Computed values

DFT (LDA) gives Ta2TiMoSi4 in Pmm2 (-1% uniaxial strain along [010]) a DOS within ~0.2 eV of EF of 0.421 states/eV per atom, an energy relative to the unstrained structure of 0.837 meV/atom and an applied uniaxial stress (σ > 0 for tension) of -2.179 GPa.

DFT-PBEsol gives Co1 Fe1 Ni2 Pt2 in P-6m2, No. 187 a DOS within ~0.2 eV of EF of 0.852 states/eV per atom, a spin polarization near the Fermi level of -65.35 % and a maximum atom-resolved spin moment of 2.878 μB.

AM05+SOC gives Ba2 Mn1 Nb1 O6 in Fm-3m, No. 225 (AFM, alternating (111) planes) (remark: doubtful: it includes the strain energy of another functional's geometry) an E − EFM (FM-initialized reference) of 152.8 meV per Mn atom.

DFT-r2SCAN predicts that Fr4K2ICl5 in P-3m1 (at 4 GPa) has a directional harmonic mean hole mass ⟨1/mh*⟩⁻¹ of 1.281 m₀.

r²SCAN+D3(BJ)-ATM gives YRu in P63/mmc a DOS within ~0.2 eV of EF of 0.376 states/eV per atom, a mean Fermi speed of 7.242 10⁵ m/s and a relative energy E_rel vs. the CsCl-type polymorph of 31.86 meV/atom.

GAM gives Ge7 Se6 Te1 in C2/m, No. 12 (external pressure of 6 GPa) an atomic volume of 22.9 Å3/atom.

PBE+U predicts that Co3ZnMn8O16 in P-4m2 has an atomic volume of 11.1 Å3/atom.

BEEF-vdW predicts that Au2 Pt3 Ti1 in Cmmm, No. 65 has a formation energy per atom of -0.42 eV/atom.